DFT results

Q: What does DFT-r2SCAN give for an H atom (neighbours Zn at 1.78 Å (which has 4 O), Zn at 1.80 Å (4 O); nearest O at 2.46 and 2.51 Å) with the most spin in its sphere at interstitial H (charge 0; as H on metal; nearest metals Zn at 1.8 Å, Zn at 1.8 Å, Zn at 2.5 Å, Zn at 2.6 Å and Ga at 2.8 Å) in a-InGaZnO4 (low density, 5.53 g/cc) (remark: a learned potential made the glass; the structure isn't a minimum in HSE06; this form is never the stable one in HSE06)?
A: The A_iso(¹H) is 746 MHz, the principal value of A(¹H) with the smallest magnitude is 745 MHz, the second-strongest principal hyperfine coupling to the hydrogen-1 nucleus is 747 MHz and the ¹H hyperfine interaction along the principal axis of strongest coupling is 748 MHz.